Simulation summary

TaZr2S5Se (P3m1) | DFT-LDA | average volume per atom: 20 Å³/atom
HfSnS₃Se (Cm, No. 8), same cell size and shape as HfPtS₃Se | TASK | theoretical VBM–CBM gap: 1.3 eV
VRhSb (F4̄3m, No. 216), pressure: 5 GPa | r²SCAN | lowest optical-branch frequency at the BZ center (negative for an imaginary mode): 212.2 cm-1
Ga₂LuAlS₆ (R3, No. 146) | GGA-PBEsol | reciprocal of the direction-averaged inverse hole effective mass: 0.891 mₑ | arithmetic mean of the Voigt and Reuss shear moduli: 29.24 GPa | Hill-averaged Young's modulus: 78.82 GPa | second-order elastic constant C11: 139.1 GPa | second-order elastic constant C12: 78.28 GPa
TiNbAl₆ (P4/mmm, No. 123) | r2SCAN+rVV10 | formation energy from the elements: -0.5 eV/atom
SnGe₆Si (I4̄, No. 82), +3% (001) biaxial strain | r²SCAN | relative change in the (001) interplanar spacing: -2.217 %
Ca₆Mg₃AgAu₂ (Cmmm, No. 65) | r²SCAN | N(E) within ~0.4 eV of E_F: 0.696 states/eV per atom | arithmetic mean of the Voigt and Reuss shear moduli: 16.37 GPa | Hill-averaged Young's modulus: 42.21 GPa | frequency of the highest optical mode at Γ in the computed cell: 196.6 cm-1 | excess enthalpy over a mechanical mixture of P4/mmm Ca₂MgAu and P4/mmm Ca₂MgAg: -1.188 meV atom⁻¹ | Poisson's ratio (Voigt–Reuss–Hill average): 0.290
CaLaAgTe3 (P21/m) | DFT-LDA | reciprocal of the direction-averaged inverse hole effective mass: 0.309 mₑ
Pb₃O₄ (lead(II,IV) oxide) (Pbam, No. 55), +0.75% (100) biaxial strain | DFT-LDA | strain energy per atom: 0.749 meV atom⁻¹ | mean in-plane stress (negative in compression): 1.179 GPa
NaO (sodium peroxide) (P6₃/mmc, No. 194), pressure: 4.5 GPa | AM05 | static k value: 6
delafossite copper gallium oxide | r²SCAN | lowest optical-branch frequency at the BZ center (negative for an imaginary mode): 132.9 cm-1 | mean clamped-ion dielectric constant: 5.471 | n_∞ (orientational average): 2.339 | birefringence (n_e − n_o): -0.308
kesterite silver zinc tin sulfide, pressure: 4 GPa | r2SCAN+rVV10 | theoretical VBM–CBM gap: 1.0 eV